r2SCAN+rVV10 predicts that silicon-sulfur glass (33 at.% Si and 67 at.% S) (remark: a learned potential made the glass) has a harmonic c_V at 100 K of 0.330 J/g·K, a harmonic c_V at 150 K of 0.454 J/g·K, a harmonic c_V at 200 K of 0.547 J/g·K, a harmonic c_V at 250 K of 0.614 J/g·K, a harmonic c_V at 300 K of 0.660 J/g·K and a harmonic c_V at 400 K of 0.717 J/g·K.
r2SCAN+rVV10 gives antimony-selenium glass (45 at.% Sb and 55 at.% Se) (remark: a learned potential made the glass) a harmonic c_V at 100 K of 0.197 J/g·K, a harmonic c_V at 150 K of 0.225 J/g·K, a harmonic c_V at 200 K of 0.236 J/g·K, a harmonic c_V at 250 K of 0.242 J/g·K, a harmonic c_V at 300 K of 0.246 J/g·K and a harmonic c_V at 400 K of 0.249 J/g·K.
r2SCAN+rVV10 gives Si21.9Li12.1Al6.5O59.5 glass (remark: a learned potential made the glass) a harmonic c_V at 500 K of 1.10 J/g·K and a harmonic c_V at 600 K of 1.17 J/g·K.
r2SCAN+rVV10 predicts that amorphous As28S51Se21 (remark: a learned potential made the glass) has a harmonic c_V at 500 K of 0.447 J/g·K and a harmonic c_V at 600 K of 0.451 J/g·K.
r2SCAN predicts that amorphous Fe71B19P10 (remark: a learned potential made the glass) has a harmonic c_V at 100 K of 0.237 J/g·K, a harmonic c_V at 150 K of 0.341 J/g·K, a harmonic c_V at 200 K of 0.406 J/g·K, a harmonic c_V at 250 K of 0.446 J/g·K, a harmonic c_V at 300 K of 0.473 J/g·K and a harmonic c_V at 400 K of 0.505 J/g·K.
r2SCAN+rVV10 predicts that Si24.6Mg6.8Ba4.4Al4O48.2N12.1 glass (remark: a learned potential made the glass) has a harmonic c_V at 100 K of 0.227 J/g·K, a harmonic c_V at 150 K of 0.356 J/g·K, a harmonic c_V at 200 K of 0.465 J/g·K, a harmonic c_V at 250 K of 0.555 J/g·K, a harmonic c_V at 300 K of 0.629 J/g·K and a harmonic c_V at 400 K of 0.737 J/g·K.
r2SCAN+rVV10 predicts that amorphous Sb10Ge7Se83 (remark: a learned potential made the glass) has a harmonic c_V at 100 K of 0.219 J/g·K, a harmonic c_V at 150 K of 0.255 J/g·K, a harmonic c_V at 200 K of 0.273 J/g·K, a harmonic c_V at 250 K of 0.282 J/g·K, a harmonic c_V at 300 K of 0.288 J/g·K and a harmonic c_V at 400 K of 0.293 J/g·K.
r2SCAN+rVV10 gives amorphous Al41B37Mg22 oxide (remark: a learned potential made the glass) a harmonic c_V at 100 K of 0.274 J/g·K, a harmonic c_V at 150 K of 0.453 J/g·K, a harmonic c_V at 200 K of 0.608 J/g·K, a harmonic c_V at 250 K of 0.737 J/g·K, a harmonic c_V at 300 K of 0.843 J/g·K and a harmonic c_V at 400 K of 0.998 J/g·K.
r2SCAN+rVV10 gives amorphous Hf51Zr25Al14Ti10 oxide (remark: a learned potential made the glass) a harmonic c_V at 500 K of 0.421 J/g·K and a harmonic c_V at 600 K of 0.436 J/g·K.
r2SCAN predicts that glassy tungsten-boron (64 at.% W and 36 at.% B) (remark: a learned potential made the glass) has a harmonic c_V at 500 K of 0.188 J/g·K and a harmonic c_V at 600 K of 0.193 J/g·K.
r2SCAN+rVV10 predicts that Si30.1Al11.1O22.3N36.4 glass (remark: a learned potential made the glass) has a harmonic c_V at 100 K of 0.192 J/g·K, a harmonic c_V at 150 K of 0.348 J/g·K, a harmonic c_V at 200 K of 0.491 J/g·K, a harmonic c_V at 250 K of 0.614 J/g·K, a harmonic c_V at 300 K of 0.717 J/g·K and a harmonic c_V at 400 K of 0.870 J/g·K.
r2SCAN+rVV10 gives B20Y12.8Al7.2O60 glass (remark: a learned potential made the glass) a harmonic c_V at 100 K of 0.241 J/g·K, a harmonic c_V at 150 K of 0.366 J/g·K, a harmonic c_V at 200 K of 0.466 J/g·K, a harmonic c_V at 250 K of 0.549 J/g·K, a harmonic c_V at 300 K of 0.616 J/g·K and a harmonic c_V at 400 K of 0.717 J/g·K.
r2SCAN+rVV10 predicts that amorphous Si49Al26Ba25 oxide (remark: a learned potential made the glass) has a harmonic c_V at 500 K of 0.665 J/g·K and a harmonic c_V at 600 K of 0.701 J/g·K.
r2SCAN+rVV10 gives tin-germanium-silicon-tellurium glass (12 at.% Sn, 29 at.% Ge, 9 at.% Si and 50 at.% Te) (remark: a learned potential made the glass) a harmonic c_V at 500 K of 0.241 J/g·K and a harmonic c_V at 600 K of 0.243 J/g·K.
r2SCAN+rVV10 gives Si20.9Ca18.6O60.5 glass (remark: a learned potential made the glass) a harmonic c_V at 100 K of 0.294 J/g·K, a harmonic c_V at 150 K of 0.448 J/g·K, a harmonic c_V at 200 K of 0.566 J/g·K, a harmonic c_V at 250 K of 0.658 J/g·K, a harmonic c_V at 300 K of 0.732 J/g·K and a harmonic c_V at 400 K of 0.837 J/g·K.
r2SCAN+rVV10 gives amorphous Sn72Ga28 oxide (remark: a learned potential made the glass) a harmonic c_V at 500 K of 0.470 J/g·K and a harmonic c_V at 600 K of 0.487 J/g·K.
r2SCAN+rVV10 predicts that Si0.581N0.419:H glass (26 at.% H, density 2.495 g/cm³) (remark: a learned potential made the glass) has a harmonic c_V at 100 K of 0.224 J/g·K, a harmonic c_V at 150 K of 0.392 J/g·K, a harmonic c_V at 200 K of 0.545 J/g·K, a harmonic c_V at 250 K of 0.679 J/g·K, a harmonic c_V at 300 K of 0.793 J/g·K and a harmonic c_V at 400 K of 0.966 J/g·K.
r2SCAN+rVV10 gives Hf19.3Si9.7Ti4.3O66.7 glass (remark: a learned potential made the glass) a harmonic c_V at 500 K of 0.428 J/g·K and a harmonic c_V at 600 K of 0.447 J/g·K.
r2SCAN+rVV10 predicts that In16.7Ga11.4Zr9.9O62 glass (remark: a learned potential made the glass) has a harmonic c_V at 100 K of 0.179 J/g·K, a harmonic c_V at 150 K of 0.266 J/g·K, a harmonic c_V at 200 K of 0.333 J/g·K, a harmonic c_V at 250 K of 0.382 J/g·K, a harmonic c_V at 300 K of 0.417 J/g·K and a harmonic c_V at 400 K of 0.462 J/g·K.